First-principles data

amorphous InGaZnO4, reaction In-O + HF → In-F + H-O of one molecule with one In-O bond, at one 2.1 Å bond picked for a low product, with the attacked In bonded to 5 O, and the leaving O to 2 In and 2 Zn at angles of 101°, 119° and 128° to the bond, in the product / r²SCAN+rVV10 (remark: a learned potential made the glass; the molecule falls apart with no barrier; the attacked bond doesn't fully break) / In(attacked)–O(leaving) distance 2.21 Å / r(In_attacked–F_molecule) 2.24 Å / r(F_mol···H_transferred) 3.83 Å / distance between the leaving O and the transferred H 0.99 Å